{"formula": "Si(100)-(2×1), with one Br on each dimer atom, after replacing 5.1 Br per nm² by F", "case": "removal of one surface atom as SiF2(g), 1.18 nm² cell", "xc": "RPBE//r²SCAN+rVV10", "remark": "not checked against measurements; an upper bound", "removal energy (at the easiest site found, with any ligands taken from the surface) [eV]": 3.97}
{"formula": "GaN(10-10) with 6.1 × 10¹⁴ NH2 cm⁻² replaced by Br, starting from one NH2 per top Ga and one H per top N", "case": "removal of one surface atom as GaBr3(g), 0.99 nm² cell", "xc": "HSE06//r²SCAN+rVV10", "remark": "not checked against measurements; an upper bound", "removal energy (at the easiest site found, with any ligands taken from the surface) [eV]": 3.95}
{"formula": "4H-SiC(000-1):H (1 ML H on the top C layer) after substitution of 12.2 H nm⁻² by I", "case": "removal of one surface atom as SiI4(g), 0.98 nm² cell", "xc": "HSE06//r²SCAN+rVV10", "remark": "not checked against measurements; a rebuilt layer, which a real surface needn't reach; an upper bound; on the hexagonally stacked one of this polytype's two terraces", "removal energy (at the easiest site found, with any ligands taken from the surface) [eV]": -0.49}